Ba2Mg3Zn [R-3m] | r²SCAN | unit-cell parameter a: 6.412 Å | lattice constant c: 16.02 Å
Pd5CuAs [P4/mmm], neutral Pd vacancy (11-fold site), 28-atom cell, from the pure elements | HSE (remark: doubtful: it includes the strain energy of another functional's geometry) | formation energy E_f: 1.34 eV
Mg2Pt5Sb [Pbam], neutral He interstitial, 32-atom cell, from the pure elements | LDA (remark: doubtful: it includes the strain energy of another functional's geometry) | formation energy E_f: 2.81 eV
SiC [Cm] | r2SCAN+rVV10 | density of states within about 0.4 eV of the Fermi energy: 0.071 states/eV per atom
ordered MgAl0.5In1.5Te4 [C2] | GGA-PBEsol | average electron effective mass: 0.13 m0
Co8W [I4/mmm] | PBEsol+DMFT | largest local d moment surviving at long times in the paramagnet: 0.558 μB | highest instantaneous on-site magnetic moment of the d electrons: 1.563 μB | mass enhancement m*/m: 1.926
BaPdAg2In4 [R-3m], (10-10) surface, 4.0 Å film | BLYP (remark: doubtful: it includes the strain energy of another functional's geometry) | surface energy per unit area: 0.40 J m⁻²
VWNb2S8 [Pmm2], neutral vanadium on the Nb site (site 2 of 2), cell size N_atoms = 24 | HSE06+D3(BJ) | DOS spin polarization near E_F: -29.95 % | largest atomic spin magnetic moment: 1.542 μB
YZnSn2, (100) film, about 9 Å thick, with In for the outermost Sn | HSE (remark: doubtful) | vacuum work function: 4.09 eV
Pt4VS3Se7 [Cm], two-dimensional structure, 1L nanosheet | HSE06+D3(BJ) | theoretical E_g: 1.04 eV
ReMo4S8Se2 [Cm], two-dimensional structure, layer count 2 | LDA (remark: doubtful) | vacuum work function: 4.39 eV
CuInSn2 [P4/mmm] | PET-OMat-S (machine-learned potential) | volume: 23.3 Å³ per atom
Cu2SiTe4 [P-42m], Sb substituting for Cu, 1 in 8 | GGA-PBEsol | density of states within about 0.4 eV of the Fermi energy: 0.523 states/eV per atom
InNi2TiZrSb [Fdd2] | r²SCAN | orientationally averaged effective hole mass (harmonic average): 0.850 m0 | ΔE_mix vs. I-42d Ti2Ni2InSb and I-42d Zr2Ni2InSb: 15.95 meV atom⁻¹
(100)-oriented Ir2BaBAs surface [I4mm], 7.9-Å-thick slab | HSE | vacuum work function: 3.80 eV
CaZnSiGeN4 [I-4] | LDA (remark: doubtful) | orientationally averaged effective hole mass (harmonic average): 3.485 m0